compound	symmetry	functional	distance between the nearest tantalum and arsenic atoms [Å]	distance between the nearest hafnium and arsenic atoms [Å]	distance between the nearest calcium and arsenic atoms [Å]
Ca2HfTaAs4	P2/m	r²SCAN	2.66	2.71	2.89